Calculated properties

formula & symmetry & system & method & calculated band gap [eV] \\
\hline
MnFeZn4 & P4/mmm & +0.8% uniaxial strain along [100] & DFT-HSE06 & 0.00 \\
CsBrCl & No. 12 & - & B3PW91 & 3.78 \\
Ni$_{2}$Mo & No. 63 & - & HISS+SOC & 0.00 \\
SrMoIr & P4/nmm & - & PBEsol+DMFT & 0.00 \\